Simulation summary

1. TiCrI$_{6}$ (titanium chromium iodide) (space group R3): LAK magnetic moment per atom 0.50 μB/atom
2. Cr$_{2}$O$_{3}$ (chromium oxide) (space group R$\bar{3}$c): LAK magnetic moment per atom 0.00 μB/atom